| Formula | Symmetry | Case | Functional | Calculated energy band gap [eV] |
|---|---|---|---|---|
| SrCaPI | Pmm2 | under 4.5 GPa pressure | GGA-PBEsol | 0.8 |
| WMoTe4 | - | sheet, -0.8% biaxial strain in its plane | HSE | 1.6 |
| KNaH4N2 | Pm | at 3 GPa | HSE06@PBE | 3.8 |
| Ge5Si7 | P3m1 | -0.5% (10-10) biaxial strain | GGA-PBE | 0.2 |